Calculated properties

Calculations on the gas-phase reaction Se(iBu)Cl → SeCl + iBu with CCSD(T)//PBE0-D3(BJ) yield a reaction enthalpy for bond cleavage at 298 K of 264.1 kJ mol⁻¹.

Calculations on a 2 QL α-In₂Se₃ film (AbBcA BaCcB from bottom to top, four-coordinate sides on the outside) (at +4% biaxial strain, sites lettered from the bottom, anions in capitals) with HSE06-D3(BJ) on r2SCAN+rVV10 geometries (remark: not checked against measurements) yield a change in electrostatic potential from the bottom vacuum to the top vacuum of 4.0 mV.

With PW6B95-D3(BJ)//ωB97X-D3(BJ), we obtain for the encounter complex of RhCl(PF₃) and CH₃CH₂I en route to the oxidative-addition product Rh(C₂H₅)ClI(PF₃) in the gas phase (triplet) (remark: not checked against measurements) an enthalpy relative to the separated reactants at 298 K of -76.5 kJ mol⁻¹.

With harmonic transition-state theory on rev-vdW-DF2, we obtain for the surface reaction SiH₄_ads → SiH₃_ads + H_ads on Rh(111) with 4.0 × 10¹⁴ cm⁻² of preadsorbed Cl (1.01 nm² cell) (remark: this method missed its lab check on clean surfaces' barriers; any barrier to entering the layer is left out; no saddle was found on the path; further bonds break past the saddle) a log10 of the reactive sticking probability at 300 °C, assuming no blocking by the layer of 0.0.